Simulation summary

crystal & space group & theory & mean atomic volume [Å³ per atom] \\
\hline
AuAg4Al & Cmmm & PBEsol & 16.4 \\